DFT results

When GaAlN2 (space group P3m1) is calculated with DD-r2SCANH with spin-orbit coupling, the offset of the lowest direct gap above the band gap computed with DD-r²SCANH is 0.00 eV.

We ran DD-r2SCANH with spin-orbit coupling on Sr2Sc2O5 (space group C2/m) and found that its offset of the lowest direct gap above the band gap computed with DD-r²SCANH is 0.02 eV.

When Hf3SnO8 (space group P2) is calculated with DD-r2SCANH with spin-orbit coupling, the offset of the lowest direct gap above the band gap computed with DD-r²SCANH is 0.11 eV.

When SrSiO3 (space group P-1) is calculated with DD-r2SCANH with spin-orbit coupling, the offset of the lowest direct gap above the band gap computed with DD-r²SCANH is 0.00 eV.

When GeSi2S6 (space group C2/c) is calculated with DD-r2SCANH with spin-orbit coupling, the offset of the lowest direct gap above the band gap computed with DD-r²SCANH is 0.00 eV.

We ran DD-r2SCANH with spin-orbit coupling on AgCdInSe3 (space group C222_1) and found that its offset of the lowest direct gap above the band gap computed with DD-r²SCANH is 0.00 eV.

When Mg5In2Se8 (space group P-3m1) is calculated with DD-r2SCANH with spin-orbit coupling, the offset of the lowest direct gap above the band gap computed with DD-r²SCANH is 0.00 eV.

When ZnBeS2 (space group R3m) is calculated with DD-r2SCANH with spin-orbit coupling, the offset of the lowest direct gap above the band gap computed with DD-r²SCANH is 0.67 eV.

When InAl4Sb5 (space group Imm2) is calculated with DD-r2SCANH with spin-orbit coupling, the offset of the lowest direct gap above the band gap computed with DD-r²SCANH is 0.23 eV.

When Bi2I4O13 (space group P212121) is calculated with DD-r2SCANH with spin-orbit coupling, the offset of the lowest direct gap above the band gap computed with DD-r²SCANH is 0.00 eV.

We ran DD-r2SCANH with spin-orbit coupling on Sr3SiO5 (tristrontium silicate) (space group I4/mcm) and found that its offset of the lowest direct gap above the band gap computed with DD-r²SCANH is 0.02 eV.

We ran DD-r2SCANH with spin-orbit coupling on Cd4ZnSe5 (space group I-4) and found that its offset of the lowest direct gap above the band gap computed with DD-r²SCANH is 0.00 eV.

When Ca2CdP2 (space group Cmc2_1) is calculated with DD-r2SCANH with spin-orbit coupling, the offset of the lowest direct gap above the band gap computed with DD-r²SCANH is 0.07 eV.

When Na2Ga2GeS6 (space group Fdd2) is calculated with DD-r2SCANH with spin-orbit coupling, the offset of the lowest direct gap above the band gap computed with DD-r²SCANH is 0.00 eV.

When Y2Ti3O9 (space group Pnma) is calculated with DD-r2SCANH with spin-orbit coupling, the offset of the lowest direct gap above the band gap computed with DD-r²SCANH is 0.03 eV.

When HfW2O8 (hafnium tungstate) (space group C2/c) is calculated with DD-r2SCANH with spin-orbit coupling, the offset of the lowest direct gap above the band gap computed with DD-r²SCANH is 0.02 eV.

When K2GeSe4 (space group P21/c) is calculated with DD-r2SCANH with spin-orbit coupling, the offset of the lowest direct gap above the band gap computed with DD-r²SCANH is 0.06 eV.

We ran DD-r2SCANH with spin-orbit coupling on SrAs2O4 (space group C2/m) and found that its offset of the lowest direct gap above the band gap computed with DD-r²SCANH is 0.15 eV.

We ran DD-r2SCANH with spin-orbit coupling on hexagonal lanthanum oxide (space group P-3m1) and found that its offset of the lowest direct gap above the band gap computed with DD-r²SCANH is 0.13 eV.

When defect chalcopyrite cadmium gallium telluride (space group I-4) is calculated with DD-r2SCANH with spin-orbit coupling, the offset of the lowest direct gap above the band gap computed with DD-r²SCANH is 0.04 eV.

We ran DD-r2SCANH with spin-orbit coupling on 2H-CuAlO2 (space group P63/mmc) and found that its offset of the lowest direct gap above the band gap computed with DD-r²SCANH is 0.44 eV.

When RuSi2 (space group Cmce) is calculated with DD-r2SCANH with spin-orbit coupling, the offset of the lowest direct gap above the band gap computed with DD-r²SCANH is 0.00 eV.

When orthorhombic tin tungstate is calculated with DD-r2SCANH with spin-orbit coupling, the offset of the lowest direct gap above the band gap computed with DD-r²SCANH is 0.04 eV.

We ran DD-r2SCANH with spin-orbit coupling on HgCd3S4 (space group P-43m) and found that its offset of the lowest direct gap above the band gap computed with DD-r²SCANH is 0.00 eV.

We ran DD-r2SCANH with spin-orbit coupling on Y3AlSe6 (space group Cmc2_1) and found that its offset of the lowest direct gap above the band gap computed with DD-r²SCANH is 0.02 eV.

When ZnGeAsP (space group I212121) is calculated with DD-r2SCANH with spin-orbit coupling, the offset of the lowest direct gap above the band gap computed with DD-r²SCANH is 0.06 eV.

When olivine-type cadmium orthogermanate (space group Pnma) is calculated with DD-r2SCANH with spin-orbit coupling, the offset of the lowest direct gap above the band gap computed with DD-r²SCANH is 0.00 eV.

When wurtzite-stannite Cu2CdSiS4 is calculated with DD-r2SCANH with spin-orbit coupling, the offset of the lowest direct gap above the band gap computed with DD-r²SCANH is 0.00 eV.

We ran DD-r2SCANH with spin-orbit coupling on Sr2F5 (space group C2/m) and found that its offset of the lowest direct gap above the band gap computed with DD-r²SCANH is 0.00 eV.

We ran DD-r2SCANH with spin-orbit coupling on monoclinic germanium phosphide and found that its offset of the lowest direct gap above the band gap computed with DD-r²SCANH is 0.26 eV.

We ran DD-r2SCANH with spin-orbit coupling on Ba3Sc4O9 (space group R-3m) and found that its offset of the lowest direct gap above the band gap computed with DD-r²SCANH is 0.29 eV.

We ran DD-r2SCANH with spin-orbit coupling on Zn2SnSiN4 (space group Pmn2_1) and found that its offset of the lowest direct gap above the band gap computed with DD-r²SCANH is 0.00 eV.